Computed values

At the EV93 level, LiCoC4O4 in P-43m (at 4 GPa) shows a calculated smallest direct gap of 4.186 eV.

According to rev-vdW-DF2, 2H-GaS (uniaxial [11-20] strain of +1.5%, laterally clamped) has a calculated smallest direct gap of 1.289 eV. In experiments on unstrained GaS (hexagonal layered, P63/mmc), the smallest direct gap is 3.1 eV.

According to vdW-DF-cx, C6H22Br4N2Sn in P-1 (at 3 GPa) has a calculated smallest direct gap of 4.196 eV.

According to DD-r2SCANH+SOC, BaO4Sr3 in #221 has a calculated smallest direct gap of 5.019 eV.